Calculated properties

Co$_2$Al$_2$Ge (P$\bar{3}$m1)
functional: HSE
average DOS within approximately ±0.2 eV of the Fermi level: 0.431 states/eV per atom
G$_{Hill}$: 99.88 GPa
E$_{VRH}$: 250.7 GPa
elastic stiffness c11: 303.1 GPa
elastic stiffness c12: 128.8 GPa
elastic stiffness c13: 89.83 GPa